Computed values

## ZnCrTiS4 in Imma
r²SCAN shifted to the HSE06 gap results
real part of the refractive index for E ∥ a at 589 nm: 3.31
refractive index for 589 nm light polarised parallel to the b-axis: 2.97
refractive index along the c axis at 589 nm: 3.40